First-principles data

r2SCAN+rVV10 run on PdLi2Te (F-43m) finished: magnetic moment = 0.00 μB per atom
r2SCAN+rVV10 run on ReMo2KTe3 (P2_1/m) finished: magnetic moment = 0.00 μB per atom
r2SCAN meta-GGA run on K2TlAgF4 (P4/mmm) finished: magnetic moment = 0.00 μB per atom
DFT (PBE) run on InRuLa2 (P4/mmm) finished: magnetic moment = 0.00 μB per atom
r2SCAN meta-GGA run on Dion–Jacobson layered perovskite Nb3Ca2RbO10 finished: magnetic moment = 0.00 μB per atom
r2SCAN meta-GGA run on AlCd2Li2P3 (Imm2) finished: magnetic moment = 0.00 μB per atom
r2SCAN meta-GGA run on BaSbO3Se (R-3) finished: magnetic moment = 0.00 μB per atom
r2SCAN meta-GGA run on Ti3Bi4O12 (R3) finished: magnetic moment = 0.00 μB per atom
r2SCAN meta-GGA run on ZrHfMg (Cmcm) finished: magnetic moment = 0.00 μB per atom
r2SCAN meta-GGA run on klockmannite CuSe (P6_3/mmc) finished: magnetic moment = 0.00 μB per atom
r2SCAN+D4 run on NbNBr2 (Cmcm) finished: magnetic moment = 0.00 μB per atom
r2SCAN+rVV10 run on CaNa4Sb2 (R-3m) finished: magnetic moment = 0.00 μB per atom